First-principles data

When the (001) facet of potassium permanganate in Pnma, no. 62 (top layer O, then O and K) is calculated with DFT (r2SCAN), the surface energy per unit area is 0.2 J/m^2.
We ran DFT (r2SCAN) on the (110) facet of In2Au4Pd in Cmmm, no. 65 (top layer half a plane of Au, then AuIn) and found that its surface energy per unit area is 0.9 J/m^2.
We ran r²SCAN+rVV10 on the (001) facet of LaSeCl in Pnma, no. 62 (top layer Cl, then La) and found that its surface energy per unit area is 0.8 J/m^2.
When the (100) facet of tellurium tetrafluoride in P212121, no. 19 (top layer F, then F and TeF) is calculated with r²SCAN+rVV10, the surface energy per unit area is 0.3 J/m^2.